1. a-SiO₂ (4.1 OH/nm²), trichloro(cyclopentadienyl)hafnium adsorbed on a full inhibitor layer of bis(dimethylamino)dimethylsilane (bound by SiMe2(NMe2)2 + H* → SiC4H12N* + C2H7N; 2.1 per nm²), 1.45 nm² supercell, gas pressure 10 Pa: transition-state theory on r2SCAN+rVV10 (remark: not checked against measurements; one patch of a glass that a learned potential made; the slab has a lower form; with estimated vibrations) log10 θ_mol,eq (fractional, non-reactive) at 250 °C -7.4